Simulation summary

| crystal | space group | system | experimental value | theory | remark | result |
|---|---|---|---|---|---|---|
| Cr3Si | Pm-3n | -3% biaxial strain in the (111) plane, other dimensions held | - | DFT-HSE06 | - | frequency of the lowest Γ-point optical mode (negative values denote imaginary frequencies) 239.3 1/cm |
| monoclinic scandium oxide bromide (ScOBr) | C2/m | - | - | N12 | doubtful: it includes the strain energy of another functional's geometry | formation energy per atom -2.7 eV per atom |
| tetragonal BaPtAl6 | P4/mmm | - | - | DFT-PBEsol | without LO-TO splitting | highest Γ-point phonon frequency 381 1/cm |
| rhombohedral Sr2BiSbO6 | R-3 | at 2 GPa | - | DFT-PBEsol | - | V/N 14 Å³ per atom |
| orthorhombic K2PtS2 | Cmc2_1 | at 3 GPa | - | DFT-PBEsol | - | frequency of the lowest Γ-point optical mode (negative values denote imaginary frequencies) 24.14 1/cm; average ε∞ 5.565; long-wavelength index of refraction (isotropic average) 2.359 |
| tetragonal Y2BiO2 | I4/mmm | uniaxially strained by +3% along [100] | - | DFT-HSE06 | - | DOS near EF (about ±0.2 eV) 0.107 states/eV per atom; uniaxial tensile stress (negative in compression) 2.936 GPa |
| LiMgRhH6 | F-43m | - | - | MACE-MPA-0 (machine-learned potential) | - | speed of sound (longitudinal, polycrystalline) 5.772 km/s; polycrystalline shear wave velocity 3.503 km/s; θD^el 578.8 K |
| Na3BiSe4 | I-42m | - | - | DFT-r2SCAN | doubtful | static dielectric constant ε0 7 |
| tetragonal Ti4WRu3 | P4/mmm | with the lattice vectors of Ti4WCo3 | - | SevenNet-l3i5 (machine-learned potential) | - | frequency of the lowest Γ-point optical mode (negative values denote imaginary frequencies) 58.81 1/cm |
| FeNbF6 | Fm-3m | - | - | PET-OMat-S (machine-learned potential) | without LO-TO splitting | highest Γ-point phonon frequency 624 1/cm |
| AgAl3As2Se2 | P-4m2 | - | - | rMS-RPBEl | - | average electron effective mass 0.15 m0 |
| tetragonal BaSr2CaZn | P4/mmm | - | - | DFT-r2SCAN | - | ρ(300 K) 84 μΩ-cm |
| TiS2 | P63mc | +2.4% biaxial strain in the (0001) plane | unstrained TiS2 (1T, P-3m1): band gap 0.17 eV | LDA (VWN) | doubtful: the gap is so narrow that the bands may be crossed or inverted | calculated energy band gap 0.1 eV |
| HfPd2O6 | P-31m | - | - | DFT-PBEsol | - | θD^el 507.8 K |
| cubic Sc6Ga2N | Fm-3m | - | - | PET-OMat-S (machine-learned potential) | - | formation energy per atom -0.8 eV per atom |
| Hf2Nb5 | R-3m | - | - | MACE-MPA-0 (machine-learned potential) | without LO-TO splitting | highest Γ-point phonon frequency 171 1/cm |
| anti-ThCr2Si2-type La2BiO2 | - | (001) plane strained biaxially by +0.8% | - | DFT-HSE06 | - | calculated energy band gap 0.0 eV |
| Ru2Co2Ni | P2/m | -3% biaxial strain in the (001) plane | - | DFT-r2SCAN | - | frequency of the lowest Γ-point optical mode (negative values denote imaginary frequencies) 82.42 1/cm |
| tetragonal AuCu2SbS4 | I-42m | - | - | DFT-HSE06 | - | formation energy per atom -0.2 eV per atom |
| CuAu-ordered GaAlN2 | P-4m2 | - | - | DFT-PBEsol | - | V/N 11 Å³ per atom |
| tetragonal Ti4LiAg | P4/mmm | - | - | DFT-r2SCAN | - | DOS near EF (about ±0.2 eV) 0.651 states/eV per atom; directionally averaged bare plasma frequency 2.795 eV; basal-plane Drude plasma energy ħω_p 2.665 eV; free-carrier plasma energy in the c direction 3.040 eV; ρ × λ (directional average) 21.32 10⁻¹⁶ Ω m²; (ρλ)_ab 23.50 10⁻¹⁶ Ω m² |
| TlSe-type InGaSe2 | - | - | - | DFT-r2SCAN | - | DOS near EF (about ±0.4 eV) 0.121 states/eV per atom |
| tetragonal Rb2MoOBr5 | I4mm | with the lattice vectors of Cs2MoOBr5 | - | MACE-MPA-0 (machine-learned potential) | without LO-TO splitting | highest Γ-point phonon frequency 892 1/cm |
| tetragonal B2NP | I-42d | (001) plane strained biaxially by -1.2% | - | SevenNet-l3i5 (machine-learned potential) | - | strain energy per atom 3.266 meV per atom; average in-plane normal stress (+ tensile, − compressive) -5.164 GPa |
| cubic YAgCuIn | F-43m | - | - | HISS+SOC | - | calculated energy band gap 0.0 eV |
| rhombohedral SrThI6 | R-3 | - | - | SG4 | - | frequency of the lowest Γ-point optical mode (negative values denote imaginary frequencies) 25.19 1/cm |
| tetragonal LaLuH4 | P4/mmm | (1,1) superlattice | - | LAK | - | formation energy per atom -0.7 eV per atom |
| cubic KNaSrSn | F-43m | - | - | DFT-HSE06 | - | calculated energy band gap 1.3 eV |
| orthorhombic In5P3As2 | Imm2 | - | - | GFN1-xTB (tight binding) | - | V/N 27 Å³ per atom |
| Ca4RuIrRh2N4 | Fmmm | - | - | DFT-HSE06 | - | formation energy per atom -0.6 eV per atom |
| monoclinic Sn2TiS5Se | Cm | - | - | r2SCAN+rVV10 | without LO-TO splitting | highest Γ-point phonon frequency 352 1/cm |
| hexagonal CaCdSn | P6_3mc | with the lattice vectors of SrCdSn | - | WC | - | frequency of the lowest Γ-point optical mode (negative values denote imaginary frequencies) 64.46 1/cm |